Task: estimate the M06-2X result for LaYO3 (R-3) (ordered R-3 structure with 50% unlike-atom pairs) (remark: doubtful: a label or description may not fit the structure that was computed).
Answer: theoretical VBM–CBM gap 7.66 eV

Q: What does r²SCAN+SOC give for UIrGa5 (P4/mmm) ([100] axis strained uniaxially by +0.5%)?
A: The theoretical VBM–CBM gap is 0.00 eV.

Task: estimate the HSE06+D3 result for tetragonal CHN (under 1 GPa).
Answer: theoretical VBM–CBM gap 8.14 eV

Task: estimate the DFT (PBEsol) result for YTeF (P63/mmc) (+3.6% uniaxial strain along [11-20]).
Answer: theoretical VBM–CBM gap 0.28 eV

Q: What does M06-SX give for GeSi3C3Sn (P3m1) ([0001] axis strained uniaxially by -2%)?
A: The theoretical VBM–CBM gap is 0.00 eV.

Task: estimate the hybrid DFT (HSE06) result for MnFeCd (Pnma) (same cell size and shape as MnFeGa).
Answer: theoretical VBM–CBM gap 0.00 eV

Task: estimate the r²SCAN+rVV10 result for W3S2Se2Te2 (P3m1).
Answer: theoretical VBM–CBM gap 0.74 eV

Task: estimate the PBEsol+DMFT result for L21 TaCo2Al (biaxially strained by +0.5% in the (001) plane).
Answer: theoretical VBM–CBM gap 0.00 eV